Computed values

Within r²SCAN+rVV10, Hf2Bi in C2/m, no. 12 (without spin polarization) is found to have a crystal density of 12.68 g/cm3, a cohesive energy of 5.50 eV per atom and a DOS(EF) of 0.547 per eV per atom.
GaN: GaN with 1 Mg and 1 Zn added, and 2 Ga and 1 N removed, structure d6d0a7 was studied in DFT (r2SCAN), where its relative energy (starting structure = 0) equals -1.02 eV.